Formula	Symmetry	Functional	Real part of the refractive index for E ∥ a at 589 nm	Index of refraction for b-polarized light (589 nm)	Refractive index at 589 nm for light polarized along c
TaInBi2O7	Imma, No. 74	r2SCAN shifted to the HSE06 gap	2.51	2.47	2.45